Computed values

GaAlSb2 (R3m) | PBEsol | volume: 29 Å³/atom
ordered MoS$_{1.5}$Se$_{0.5}$ (P$\bar{3}$m1, trigonal), P$\bar{3}$m1 ordering, 5% unlike pairs | LDA | formation energy: -1.0 eV/atom
Pb2Si2CGe3 (Cmm2) | LDA | volume: 22 Å³/atom
AuSbO$_2$ (R$\bar{3}$m, rhombohedral), at the lattice parameters of AuAlO$_2$ | PBE | theoretical band gap: 0.0 eV
ordered Zr$_{0.5}$Ti$_{0.5}$O$_2$ (P$\bar{4}$m2, tetragonal), under 2 GPa pressure | rigid-ion Morse (force field) | volume: 11 Å³/atom
ordered Hg$_{0.5}$Zn$_{0.5}$Se (P3m1, trigonal), +1% [0001] uniaxial strain | PBE | energy relative to the unstrained cell: 0.554 meV/atom | uniaxial stress, positive in tension: 0.647 GPa
KLaIrO4 (I4mm) | SevenNet-l3i5 (machine-learned potential) (remark: without LO-TO splitting) | highest zone-center phonon frequency: 561 cm-1
CaCrO$_4$ (I4$_1$/amd, tetragonal), (001) biaxial strain, ε = +0.75% | PBE | lowest optical phonon at the zone centre (negative if imaginary): 80.08 cm⁻¹ | mean electronic relative permittivity: 3.521 | long-wavelength refractive index (mean over directions): 1.876 | birefringence (extraordinary less ordinary index): 0.120